{"formula": "O interstitial close to the Si(111)/SiO₂ interface", "case": "0.7 Å into Si from interface 2, 2 Si bonds at q = 0, 2 Si bonds at q = -2", "xc": "TASK", "remark": "one site in one model; shallow levels aren't counted; the defect moves or rebonds away from this site", "stable defect charge state q from VBM to CBM of Si [e]": 0.00}
{"formula": "β-Si₃N₄(0001) slab terminated by 6.0 OH and 6.0 NH per square nanometer of surface", "case": "Zr atom (bonded to 4 Cl, and to O of the surface) of intact adsorbed ZrCl4, surface coverage 0.67 nm⁻²", "xc": "r2SCAN on r2SCAN+rVV10 geometries", "remark": "the surface is metastable, as it has a lower form; a bond of the surface opens", "atoms-in-molecules (AIM) charge on Zr in the ground state [e]": 2.45, "Bader charge of Zr with the core hole (hole charge included) [e]": 2.40, "number of electrons gained by the adsorbate on core-hole formation from Bader analysis, which overestimates the charge transfer": 0.28}
{"formula": "corundum (Al₂O₃)", "case": "interstitial Au, charge 0, spin 1/2, about C1 symmetry, nucleus: O with 3 Al at 1.80 to 1.90 Å and 1 Au at 2.19 Å, 2.19 Å from the atom with the most spin", "xc": "hybrid DFT (HSE06)", "remark": "this charge is never the stable one", "smallest-magnitude principal value of the ¹⁷O hyperfine tensor [MHz]": -115, "oxygen-17 hyperfine interaction tensor eigenvalue with the middle absolute value [MHz]": -115, "largest-magnitude principal value of the ¹⁷O hyperfine tensor [MHz]": -179, "core contribution to the ¹⁷O Fermi contact term [MHz]": 16.1}
{"formula": "bare (111)-oriented gold surface", "case": "ordered monolayer of the carboxylic acid C12H24O2 (R-COOH → RCOO* + ½ H2, R = undecyl), molecules packed at 5.49 per nm², 2 to a cell", "xc": "rev-vdW-DF2", "remark": "this kind of calculation missed its lab check; such changes were mostly too negative; without the herringbone reconstruction", "work function shift ΔΦ on coating [eV]": -0.95}
{"formula": "polar o-HfO₂ with 6.25% of the cations replaced by Ti", "case": "-2% biaxial strain relative to the polar phase's (111) plane, lowest-energy orientation for this phase, one Hf₃₀Ti₂O₆₄ SQS cell", "xc": "DFT-LDA", "remark": "not checked against measurements", "shortest cell edge in the pseudocubic setting [Å]": 4.928, "intermediate edge length of the pseudocubic cell [Å]": 4.941, "longest pseudocubic lattice constant [Å]": 5.126}
{"formula": "extra Ti atom in organosilicate glass (SiCOH), CH₂ bridge fraction 25%", "case": "charge state 0, averaged over cells", "xc": "DFT (r2SCAN)", "remark": "not checked against measurements; the glass is a bond-switching model; charge or spin leaves the guest in some cells; a lower path may be missing", "E_m (10 Å, from lowest-energy site) [eV]": 2.54}
{"formula": "aqueous cleavage of the Si-O bond of SiF3-OAl(OH)3⁻ (a cluster model of a silicate of Al) by acid hydrolysis with H3O⁺", "case": "3 extra explicit H2O, [etchant] = 1 M, associative pathway", "xc": "LC-ωPBE-D3(BJ)/SMD//B3LYP-D4", "remark": "this method missed its lab check; includes the metal's uptake of water; the metal may hold too few waters; forms with a further bridge, which can be much lower, were left out", "Gibbs free energy of association of the separated reactants into the reactant complex at 25 °C [kJ/mol]": -14.1, "first transition-state free energy with respect to infinitely separated reactants (silicon–oxygen bond formation and hydrogen transfer, 25 °C) [kJ/mol]": 16.0, "relative Gibbs energy of intermediate 1 (adduct, 25 °C, separated reactants = 0) [kJ/mol]": -6.9, "TS2 free energy referenced to the free reactants (H-transfer step, T = 25 °C) [kJ/mol]": 13.8, "relative Gibbs energy of the adduct INT2 (25 °C, separated reactants as zero) [kJ/mol]": 2.4, "relative Gibbs energy of TS3 (Si-O scission, 25 °C, separated reactants = 0) [kJ/mol]": 32.1}
{"formula": "Si(110), with one H on each top Si atom", "case": "etch step (*Si)(*SiH)2Si• + PF5(g) → (*Si)(*SiH)2SiF + PF4(g) (the dangling bond taking F from PF5), 1.25 nm² cell", "xc": "HSE06-D3(BJ)//r2SCAN+rVV10", "remark": "this method missed its lab check on barriers; semilocal DFT tends to lower or remove radicals' barriers", "E_act (adsorbed reactants → TS) [eV]": 0.61, "transition-state energy relative to the separated reactants [eV]": 0.47, "reverse activation barrier with respect to the adsorbed final state [eV]": 0.89, "overall reaction barrier, taken as the greatest climb from any state to a later one on the energy profile including desorption [eV]": 0.61}
{"formula": "the reaction Hf(NH2)(HF)F* → Hf(NH2)F* + HF* on Hf/N-terminated HfN(100)", "xc": "RPBE//rev-vdW-DF2", "remark": "freeing the products takes more than this barrier; a reactant or product has no intact minimum", "energy barrier for the surface reaction from the adsorbed initial state [eV]": 0.10}
{"formula": "diamond-cubic Ge", "case": "N–vacancy pair, at the measured lattice, charge 0, spin 1/2, about Cs symmetry, nucleus: Ge with 4 Ge at 2.45 to 2.47 Å, 2.47 Å from the atom with the most spin, mean of 2 alike", "xc": "DD-PBE0 on HSE06 geometries", "remark": "probably depends on the cell's size; sensitive to the k-mesh; rough, as it's sensitive to the k-mesh; the isotropic part lacks core polarization", "isotropic ⁷³Ge hyperfine constant [MHz]": -6.68, "⁷³Ge dipolar hyperfine constant T (A∥ = a_iso + 2T) [MHz]": -2.11}
{"formula": "shorted FeCAP made of (001)-oriented Pca21 Hf₀.₅Zr₀.₅O₂ and Mo(110) electrodes", "case": "8 cation layers thick, ordered alloy, bcc Mo strained to match the film, abrupt interfaces, single domain, polarization relative to cubic fluorite, 1/2 extra H per outermost cation at the top interface, P pointing away from that interface", "xc": "r2SCAN+rVV10", "remark": "not checked against measurements", "out-of-plane electric field E_film (negative if opposed to the polarization P) [MV/cm]": 0.0}
{"formula": "α-quartz GeO2", "sg": "P3121", "case": "Mg on Ge's site, charge +2, spin 2, about C1 symmetry, nucleus: Ge with 4 O at 1.74 to 1.80 Å, 1.8 Å from the atom with the most spin", "xc": "hybrid DFT (HSE06)", "remark": "a lower, rearranged state exists; the ground state is unsure", "C_Q(⁷³Ge) [MHz]": -15.3, "η_EFG": 0.76, "spin density integrated over the atom's Voronoi cell [electrons]": -0.007, "PAW-sphere s spin population of the atom [electrons]": -0.007, "p-projected spin magnetization within the atom's PAW sphere [electrons]": -0.013, "d-orbital spin population in the atom's PAW sphere [electrons]": 0.008}
{"formula": "hydroxylated anatase TiO₂(001) at a terminal OH coverage of 4.7 nm⁻²", "case": "C atom (in C4H10AlO; bonded to 3 H and Al) of the adsorbed product of the step O-H* + AlMe2(OiPr) → O-AlMe(OiPr)* + CH4, surface coverage 0.78 nm⁻²", "xc": "PBEsol ΔSCF on r2SCAN+rVV10 geometries", "remark": "not checked against measurements; the real surface's full reconstruction is left out; the product may have lower forms", "C 1s core-level shift (CLS) referenced to C coordinated by 3 H and Al in the free Al(CH3)2(OiPr) molecule [eV]": -0.96}
{"formula": "AlNi₂Lu₂", "sg": "Immm", "xc": "TASK", "remark": "not checked against measurements", "A_FS (sum of spin-up and spin-down) [Å⁻²]": 22.2, "Fermi velocity averaged over the Fermi surface [×10⁵ m/s]": 5.69, "density of states at the Fermi level [states/(eV atom)]": 0.467}
{"formula": "initially adsorbate-free Cu(110) slab with Cl added at an areal density of 16.7 nm⁻²", "case": "recoil ejection of Cl from the surface, Cl bonded to 2 Cu atoms of the slab and 2.61 Å lower than the highest atom, initial velocity along the outward normal, 0.72 nm² supercell, T = 0 K", "xc": "RPBE on r2SCAN geometries", "remark": "the same calculation in r2SCAN missed its lab check on differences between elements' cohesive energies", "frozen-geometry removal energy E_rem of neutral Cl [eV]": 3.82}
{"formula": "one H2 molecule on free-standing graphene with a four-atom hole (one C and its three neighbours)", "case": "at the saddle point for passage through the sheet", "xc": "r2SCAN+rVV10", "distance d_CM along the surface normal from the sheet's mid-plane to the centre of mass [Å]": 0.00, "in-plane radial distance r of the center of mass from the defect center [Å]": 0.00, "tilt angle θ between the molecular axis and the 2D sheet's normal [deg]": 0, "Bader charge of the molecule [e]": 0.00, "nearest H–C distance (H in the molecule, C in the sheet) [Å]": 2.31, "H–H bond length of the molecule [Å]": 0.728}